{"compound": "CaSb2F8", "space_group": "#12", "method": "HSE06", "calculated smallest valence-to-conduction band separation at the same k-point [eV]": 5.98}
{"compound": "magnesium molybdenum nitride MgMoN2", "space_group": "#194", "method": "HSE06", "calculated smallest valence-to-conduction band separation at the same k-point [eV]": 2.44, "calculated Eg^SOC [eV]": 1.21, "theoretical density [g/cm3]": 6.48, "energy above the lowest-energy combination of other phases [meV/atom]": -234}
{"compound": "magnesium indium tin arsenide MgIn2SnAs4", "space_group": "#121", "method": "HSE06", "calculated smallest valence-to-conduction band separation at the same k-point [eV]": 0.92, "calculated Eg^SOC [eV]": 0.81}
{"compound": "BiSe2", "space_group": "C2/m", "method": "HSE06", "calculated smallest valence-to-conduction band separation at the same k-point [eV]": 1.22, "calculated Eg^SOC [eV]": 0.65}